Calculated properties

regular Si-O bond near the interface of HfO2/SiO2 on Si(001), 1.7 Å into the amorphous SiO2 from interface 1, the upper (001) face of Si against SiO2, total charge 0, reaction: among the atoms of Si-O + H2, a step that breaks Hf-H and H-H and forms O-H and Si-H; r2SCAN (remark: one path at one site in one model; a more direct path may be much lower; not checked against measurements); activation barrier in the forward direction 2.99 eV; energy of the transition state relative to the final state 0.96 eV
near-interface Si dangling bond with one Ge and two Si back-bonds under HfO2/SiO2 on Si-strained Si0.75Ge0.25(001), 0.4 Å into the Si0.75Ge0.25 from interface 1, the upper (001) face of Si0.75Ge0.25 against SiO2, total charge +1, reaction: Si-H + H on an anion → bare Si + H2; r2SCAN (remark: one path at one site in one model; the reactants have a lower arrangement; the same calculation in HSE06 missed its lab check); activation barrier in the forward direction 1.05 eV; ΔE_rxn 0.10 eV